hexagonal PtAg$_5$ (P$\bar{6}$2m, no. 189) by MACE-MPA-0 (machine-learned potential) => C$_{44}$ 28.54 GPa, Poisson's ratio from the Hill-averaged bulk and shear moduli 0.351, longitudinal sound speed in the polycrystalline material 3.552 km/s, aggregate shear-wave velocity V$_S$ 1.700 km/s, elastic Debye temperature θ$_D$ 219.4 K
tetragonal Fe$_4$RhPd$_3$ (P4/mmm, no. 123) by HSE06 hybrid DFT => DOS near E$_F$ (about ±0.2 eV) 0.378 states/eV per atom, spin polarisation of the electronic states near the Fermi level -51.09 %, max. atomic spin moment m$_s$ 3.604 μ_B
orthorhombic C$_7$H$_9$N (Fdd2, no. 43), P = 2 GPa by HSE06+D3 => maximum distance from H to its first-shell neighbors 1.091 angstrom, (V − V$_0$)/V$_0$ -12.30 %
orthorhombic AgPSe (Pnma, no. 62), biaxially strained by +1.6% in the (001) plane, cell otherwise fixed by DFT-LDA => theoretical band gap 0.0 eV
trigonal GePt$_2$S$_4$Se$_2$ (P3m1, no. 156) by HSE06 hybrid DFT (remark: doubtful: it includes the strain energy of another functional's geometry) => ΔE$_f$ -0.3 eV/atom
monoclinic C$_4$H$_8$N$_2$Te$_4$ (C2/m, no. 12) by r2SCAN+D3(BJ) => lowest zone-center optical phonon frequency (negative if imaginary) 25.22 cm⁻¹
rhombohedral PtN$_2$O$_2$ (R$\bar{3}$m, no. 166) by r2SCAN+D3(BJ) (remark: doubtful: two programs disagree under rev-vdW-DF2) => c lattice constant 23.55 angstrom
ψ-Au$_3$In$_2$ by r2SCAN meta-GGA => atomic volume 21 A^3/atom
trigonal Sn$_7$Si$_2$C$_3$ (P3m1, no. 156) by DFT (PBEsol) => DOS near E$_F$ (about ±0.4 eV) 0.388 states/eV per atom
tetragonal Hf$_2$GeSi$_2$ (P4/mbm, no. 127) by OFR2 => DOS near E$_F$ (about ±0.2 eV) 0.677 states/eV per atom
cubic KNiCl$_3$ (Pm$\bar{3}$m, no. 221), lattice parameters set to KHgCl$_3$ values by LAK => max. atomic spin moment m$_s$ 1.746 μ_B
SnGe3S2TeSe (Cm), at 1.5 GPa by MACE-MPA-0 (machine-learned potential) => atomic volume 24 A^3/atom
rhombohedral ZnSc$_2$SnO$_6$ (R3, no. 146) by HSE06 hybrid DFT => ΔE$_f$ -2.7 eV/atom
trigonal Ru$_2$Mn (P$\bar{3}$m1, no. 164), lattice parameters set to Fe$_2$Mn values by r2SCAN meta-GGA => DOS near E$_F$ (about ±0.2 eV) 0.901 states/eV per atom, mean magnitude of the group velocity on the Fermi surface 4.322 10⁵ m/s, spin polarisation of the electronic states near the Fermi level -3.28 %, max. atomic spin moment m$_s$ 2.669 μ_B
cubic NaCaHfNbO$_6$ (F$\bar{4}$3m, no. 216) by HSE06@PBE => theoretical E$_g$^dir 4.439 eV
tetragonal Fe$_7$Pt (I4/mmm, no. 139) by r2SCAN meta-GGA => longitudinal sound speed in the polycrystalline material 5.508 km/s, aggregate shear-wave velocity V$_S$ 2.831 km/s, elastic Debye temperature θ$_D$ 408.7 K